tetragonal CdAlSiAs₃ (space group I4̄2d), light: lamp, lifetime: 1, gap: HSE06, bands: semilocal | a photovoltaic cell's simulation (drift-diffusion, with HSE06's gap and AMSET on r²SCAN's bands) | η_cell under lamp irradiation 27.4 % | open-circuit voltage under lamp illumination 0.77 V | short-circuit current per unit incident power under lamp illumination 461 mA/W | FF (lamp illumination) 78 %